crystal & space group & system & functional & surface energy of the most stable (100) termination in the Ba-rich limit [J/m²] \\
\hline
cubic perovskite BaNbO3 & Pm-3m & face: (1 0 0), rich: Ba & DFT (r2SCAN) & 0.48 \\